Simulation summary

At the DFT (r2SCAN) level, a free-standing 1.21 nm thick (100) film of NbAs (space group I4₁md) (7 ML, T = 300 K, I ∥ [010], atomic-sphere projection) (remark: magnetic here, unlike the bulk, perhaps spuriously; functionals differ widely on its moments; very sensitive to the Fermi level) shows a fraction of the ballistic conductance carried by layer 1 from the top (Nb/As) of 21.4 %, a fraction of the ballistic conductance carried by layer 2 from the top (Nb/As) of 12.8 %, a fraction of the ballistic conductance carried by layer 3 from the top (Nb/As) of 12.1 %, a fraction of the ballistic conductance carried by layer 4 from the top (Nb/As) of 7.4 %, a fraction of the ballistic conductance carried by layer 5 from the top (Nb/As) of 12.0 % and a fraction of the ballistic conductance carried by layer 6 from the top (Nb/As) of 12.8 %.
At the ωB97M-V/C-PCM//B3LYP-D4 level, HF attack on a ScF₂(H₂O)-OSc(OH)₂(H₂O) cluster representing Sc₂O₃ with Sc–O bond rupture in aqueous medium (3 additional explicit waters, etchant concentration 1 mol/L, via initial coordination of the entering group to the metal) (remark: this method missed its lab check; rough, as its top isn't a saddle; the metal has fewer neighbors than in many solids, so may react far more easily than its film; the metal may hold too few waters; ωB97M-V's barriers on metals are below measured ones; forms with a further bridge, which can be much lower, were left out) shows an activation free energy at 25 °C (largest rise from the reactants or any earlier minimum) of 64.0 kJ mol⁻¹ and a log10 of the per-bond transition state theory rate in s⁻¹ at 25 °C in 1 M etchant of 1.6.